DFT results

* In3 S3 Se1 (R3m, No. 160): PBEsol bulk modulus 32 GPa
* Ti3Fe4SiTe2 (P3m1): r²SCAN+rVV10 bulk modulus 183 GPa
* N1 Sc2 Y1 (P6$_3$/mmc, No. 194): r2SCAN bulk modulus 77 GPa
* NiCu3Be4 (I4/mmm): r2SCAN bulk modulus 163 GPa